First-principles data

Au2NiZn [P4mm], (110) surface, thickness t = 4.0 Å by DFT (PBEsol) (remark: doubtful) => electronic density of states near the Fermi level (within about 0.2 eV) 0.573 states/eV per atom
Rh5AgIn4 [P4/mmm] by r2SCAN meta-GGA => electronic density of states near the Fermi level (within about 0.2 eV) 0.343 states/eV per atom
AsPU [P4/nmm], (100) surface, thickness t = 7.6 Å by PBEsol+SOC (remark: doubtful) => electronic density of states near the Fermi level (within about 0.2 eV) 1.826 states/eV per atom, maximum local spin moment 0.959 Bohr magnetons, highest atom-resolved orbital moment m_L in absolute value 1.182 Bohr magnetons
Ba3CuPd3, (001)-oriented film, ~15 Å thick, indexed on the ordered crystal's axes, outermost Pd replaced by Au by HSE06 hybrid DFT => electronic density of states near the Fermi level (within about 0.2 eV) 0.548 states/eV per atom
TiW2NbO8, (010) film, about 10 Å thick (on the ordered crystal's own axes), with Se for the outermost O by optPBE-vdW => electronic density of states near the Fermi level (within about 0.2 eV) 0.516 states/eV per atom
DyNiSb2 [P4/nmm], (100) surface, 4.3 Å film by DFT (PBEsol) (remark: doubtful) => electronic density of states near the Fermi level (within about 0.2 eV) 2.132 states/eV per atom
Mg2InN [R-3m], (11-20) surface, 4.8 Å film by HSE06 hybrid DFT => electronic density of states near the Fermi level (within about 0.2 eV) 0.254 states/eV per atom
Ni5GaSe2 [I4/mmm], sheet, 2 layers by MS0 => electronic density of states near the Fermi level (within about 0.2 eV) 0.468 states/eV per atom